## antipolar orthorhombic (Pbca) HfO2 with Sc on 3.12% of the cation sites and Nb on 3.12% of the cation sites, stress-free, one quasi-random Hf30ScNbO64 cell
r2SCAN+rVV10 results
mean net Bader charge of Sc: 2.14 e
mean net Bader charge of Hf: 2.73 e
mean net Bader charge of Nb: 2.88 e
mean net Bader charge of O: -1.36 e

## Sc-doped antipolar orthorhombic Pbca Hf0.5Zr0.5O2 with 6.25% Sc on the cation sites and 1.56% charge-compensating O vacancies on the O sites, stress-free, one quasi-random Hf15Zr15Sc2O63 cell
r2SCAN+rVV10 results
mean net Bader charge of Sc: 2.11 e
mean net Bader charge of Hf: 2.73 e
mean net Bader charge of Zr: 2.69 e
mean net Bader charge of O: -1.36 e